Crystal; Case; Method; Near-Fermi-level density of states (DOS, window half-width ≈ 0.4 eV) [states/eV per atom]
tetragonal perovskite CsAgF3; Cl_F center (6-fold site), 4.17% Cl; PBE+D3; 0.249